{"compound": "reaction AlCpCl* → AlCl* + (Cp)* on Al/Co-terminated CoAl(110)", "method": "rev-vdW-DF2", "Al–C distance in the transition state, breaking bond [Å]": 2.47, "imaginary frequency of the transition state (magnitude, rigid slab) [1/cm]": 161, "Bader charge on the adsorbate in the transition state (net) [e]": 0.04, "ZPE(TS) − ZPE(reactant state) [eV]": -0.02}
{"compound": "the reaction Al(C2H5)2(EtCp)* → Al(C2H5)(EtCp)* + C2H5* on Al/Ni-terminated NiAl(110)", "method": "rev-vdW-DF2", "remark": "the path may not begin at the reactant's pose", "Al–C distance in the transition state, breaking bond [Å]": 2.59, "imaginary frequency of the transition state (magnitude, rigid slab) [1/cm]": 54, "Bader charge on the adsorbate in the transition state (net) [e]": -0.18, "ZPE(TS) − ZPE(reactant state) [eV]": 0.02}